Calculated properties

formula & system & method & remark & result \\
\hline
amorphous SiO$_2$ surface with an OH density of 4.1 nm⁻² & reaction O-H* + MoO2Cl2 → O-MoO2Cl* + HCl at a full inhibitor layer of acetylacetone (enol) (bound by Hacac → C5H7O2* + H*; 0.7 per nm²), in-plane cell area 1.45 nm², pressure of the gas 10 Pa & transition-state theory on r2SCAN+rVV10 & not checked against measurements; one patch of a glass that a learned potential made; the slab has a lower form; with estimated vibrations & Arrhenius parameter E$_a$ for the rate constant from the adsorbed state at 400 °C 0.60 eV; log10 of the prefactor of the reaction from the adsorbed state in s⁻¹ at 400 °C 12.4; common logarithm of the forward reaction rate coefficient (per second, from the adsorbed state) at 400 °C 7.9; log10 of the reverse rate constant in s⁻¹ at 400 °C 9.5; E$_a$,des of the gaseous product at 400 °C (Arrhenius) 0.38 eV; log10 of the prefactor of desorption of the gaseous product in s⁻¹ at 400 °C 15.1 \\
pristine Ru(0001) & reaction [C5H6O2]H* + Hf(NEtMe)4 → [C5H6O2]Hf(NEtMe)3* + HNEtMe (Hf(NEtMe)4 = tetrakis(ethylmethylamido)hafnium) at a full inhibitor layer of acetylacetone (enol) (bound by Hacac → C5H7O2* + ½ H2; 2.5 per nm²), less one molecule per cell,, in-plane cell area 1.57 nm², pressure of the gas 10 Pa & transition-state theory on rev-vdW-DF2//r2SCAN+rVV10 & not checked against measurements; with estimated vibrations & Arrhenius parameter E$_a$ for the rate constant from the adsorbed state at 250 °C 0.08 eV; common logarithm of the forward reaction rate coefficient (per second, from the adsorbed state) at 250 °C 8.9; log10 of the reverse rate constant in s⁻¹ at 250 °C 5.3; log10 γ (γ = reaction probability per collision) at 250 °C -1.8 \\